Calculated properties

We ran r2SCAN+rVV10 on initially bare RuAl(110), after adsorbing 8.0 H per nm² (1.00 nm² cell) (remark: from a provisional projection; r2SCAN+rVV10's magnetism here may be an artefact) and found that its mean H-Ru ICOHP (added H bonded to 1 Al and 2 Ru) is -1.77 eV, its mean H-Ru bond order ICOBI (added H bonded to 1 Al and 2 Ru) is 0.25, its mean H-Al ICOHP (added H bonded to 1 Al and 2 Ru) is -2.10 eV and its mean H-Al bond order ICOBI (added H bonded to 1 Al and 2 Ru) is 0.27.